Calculated properties

When O solute at the Σ9(114)[1-10] STGB in fcc Cu (solute coverage of one atom per 1.08 nm²) is calculated with r2SCAN (remark: only its sign was checked against measurements), the Rice-Wang embrittlement energy per solute atom, signed negative for embrittlers and positive for cohesion enhancers, solute not redistributed after cleavage is -1.32 eV and the change in work of separation per unit area (solute left in its as-cleaved position) is -0.19 J m-2. When P at the Σ3 symmetric tilt boundary with (111) boundary plane and [1-10] tilt axis in fcc Ir (solute coverage of one atom per 0.77 nm²) is calculated with RPBE (remark: only its sign in r2SCAN was checked against measurements), the ΔW_sep per solute atom (Rice-Wang), solute at the most stable site of either fracture surface, negative for embrittlement is -3.12 eV. When phosphorus atom replacing aluminum at the Σ3 [1-10](111) symmetric tilt grain boundary in IrAl of CsCl type (solute coverage of one atom per 0.62 nm²) is calculated with RPBE (remark: not checked against measurements; the fracture surfaces are metastable), the ΔW_sep per solute atom (Rice-Wang), solute at the most stable site of either fracture surface, negative for embrittlement is -1.71 eV. When F at the bcc Mo Σ5 (310)[001] symmetric tilt GB (solute coverage of one atom per 0.78 nm²) is calculated with r2SCAN (remark: only its sign was checked against measurements), the Rice-Wang embrittlement energy per solute atom, signed negative for embrittlers and positive for cohesion enhancers, solute not redistributed after cleavage is -3.34 eV and the change in work of separation per unit area (solute left in its as-cleaved position) is -0.68 J m-2. We ran PBEsol on H segregant at the N-terminated Mo(110)/TiN(111) coincidence interface (area per solute 0.98 nm², supercell with 14:13 surface cells, rotation angle 0.8°, in-plane strains in TiN of 0.2% and -2.7%) (remark: the same calculation in r2SCAN missed its lab check; an idealized interface, with no sites tried inside the TiN; the fracture surfaces are metastable) and found that its change in Griffith work of interfacial separation per solute atom (Rice-Wang, negative if embrittling), solute on the TiN fracture surface is -1.37 eV. When H solute at the Cu(111)∥BLG coincidence-lattice interface (interfacial area of 0.66 nm² per solute, 12:13 surface-cell matching, rotated 16.1°, strains of -1.5% and -1.5% applied to the graphene) is calculated with rev-vdW-DF2 (remark: the same calculation in r2SCAN missed its lab check; an idealized interface, with no sites tried inside the graphene), the Rice-Wang strengthening energy per solute atom (negative if embrittling) with the solute on the graphene fracture surface is 1.69 eV. When an B atom in an interstitial site at the Σ5 (310) symmetric tilt grain boundary with tilt axis [001] in L12 Al3Sc (solute coverage of one atom per 1.06 nm²) is calculated with r2SCAN (remark: not checked against measurements), the Rice-Wang embrittlement energy per solute atom, signed negative for embrittlers and positive for cohesion enhancers, solute not redistributed after cleavage is 0.40 eV, the change in work of separation per unit area (solute left in its as-cleaved position) is 0.06 J m-2 and the energy to move an interstitial solute from bulk Al3Sc to the free surface, solute as found on cleavage (negative if bound) is -0.65 eV. When interstitial N at the tetragonal WSi2(110)/Ti-terminated TiN(111) interface (area per solute 0.71 nm², supercell with 4:9 surface cells, rotation angle 0.2°, in-plane strains in TiN of 1.2% and 0.4%) is calculated with RPBE (remark: the same calculation in r2SCAN missed its lab check; an idealized interface, with no sites tried inside the TiN; the conductor would break within itself first), the change in Griffith work of interfacial separation per solute atom (Rice-Wang, negative if embrittling), solute on the TiN fracture surface is -2.02 eV. We ran r2SCAN on RhAl (CsCl prototype), Σ5 (310)[001] symmetric tilt GB, Mo on Rh site (solute coverage of one atom per 0.84 nm²) (remark: not checked against measurements) and found that its ΔW_sep per solute atom (Rice-Wang), solute at the most stable site of either fracture surface, negative for embrittlement is 0.83 eV, its change in the Griffith work of interfacial separation due to the solute (most stable site on either fracture surface) is 0.16 J m-2 and its E(solute at its most stable site on either fracture surface) − E(solute substituted in bulk RhAl) is 0.27 eV. We ran RPBE on Ti at the Cu/α-Al2O3 coincidence phase boundary, (111) plane of Cu against the O-terminated (0001) plane of α-Al2O3 (area per solute 0.72 nm², supercell with 13:4 surface cells, rotation angle 13.9°, in-plane strains in Al2O3 of -4.2% and -4.2%) (remark: the same calculation in r2SCAN missed its lab check; an idealized interface, with no sites tried inside the Al2O3; a lower, rearranged form isn't counted; the host has moments that may be an artifact; the conductor would break within itself first; the fracture surfaces are metastable; the bare oxygen-rich face may have a lower form) and found that its free-surface minus interface segregation energy per solute atom (Rice-Wang, negative = embrittling), with the solute on the Cu fracture surface is 5.59 eV. When carbon interstitial at the coincident-site interface joining NiAl(110) to the Si-terminated 3C-SiC(111) face (area per solute 1.16 nm², supercell with 10:14 surface cells, rotation angle 10.9°, in-plane strains in SiC of 1.4% and -0.6%) is calculated with PBEsol (remark: the same calculation in r2SCAN missed its lab check; an idealized interface, with no sites tried inside the SiC), the change in Griffith work of interfacial separation per solute atom (Rice-Wang, negative if embrittling), solute on the NiAl fracture surface is 0.13 eV. When interstitial F at the coincidence interface of C54 TiSi2(001) with Ru(0001) (one solute atom per 0.79 nm², matched at 1:3 surface cells, rotated by 29.9°, Ru strained by 2% and 1.4%, with a the shortest axis and c the longest) is calculated with RPBE (remark: the same calculation in r2SCAN missed its lab check; an idealized interface, with no sites tried inside the Ru; the conductor would break within itself first), the change in Griffith work of interfacial separation per solute atom (Rice-Wang, negative if embrittling), solute on the TiSi2 fracture surface is -4.25 eV.